A C atom (in C4H10Ga; bonded to 3 H and C; one of 2 alike) of the adsorbed product of the step O-H* + GaEt3 → O-GaEt2* + C2H6 on α-cristobalite SiO<sub>2</sub> (101) with silanol number α<sub>OH</sub> = 4.9 nm⁻² (single silanols) (coverage 0.61 × 10¹⁴ cm⁻²) was studied in HSE06 ΔSCF on r2SCAN+rVV10 geometries (remark: its lab check passed, but had no case like this; the product may have lower forms), where its C 1s binding energy (referenced to the vacuum level of the adsorbate-free surface, calibrated to one measured line) equals 289.86 eV.
A C atom (in C6H13S; bonded to 2 H and 2 C; one of 4 alike) of reacted HexSH (split into C6H13S (on Mo) and H (on Mo)) on clean Mo(110) (coverage 0.89 × 10¹⁴ cm⁻²) was studied in PBEsol ΔSCF on r2SCAN+rVV10 geometries (remark: its lab check passed, but had no case like this; other products may be lower), where its BE(C 1s) relative to the Fermi edge with single-line experimental calibration equals 284.60 eV.
Within PBEsol ΔSCF on r2SCAN+rVV10 geometries, a C atom (in C13H17HfO; bonded to 3 C and Hf; one of 2 alike) of reacted Hf(MeCp)2Me(OMe) (split into C13H17HfO (on Ru) and CH3 (on Ru)) on bare Ru(0001) (coverage 0.63 per nm²) (remark: its lab check passed, but had no case like this; other products may be lower) is found to have a BE(C 1s) relative to the Fermi edge with single-line experimental calibration of 284.78 eV.
A C atom (bonded to 2 H and 2 C; one of 2 alike) of intact adsorbed tricarbonyl(1,3-cyclohexadiene)ruthenium on HfO<sub>2</sub>(-111) (monoclinic, hydroxylated, 2.3 terminal OH nm⁻² + 2.3 bridging OH nm⁻²) (coverage 0.76 × 10¹⁴ cm⁻²) was studied in HSE06 ΔSCF on r2SCAN+rVV10 geometries (remark: its lab check passed, but had no case like this), where its C 1s binding energy (referenced to the vacuum level of the adsorbate-free surface, calibrated to one measured line) equals 290.46 eV.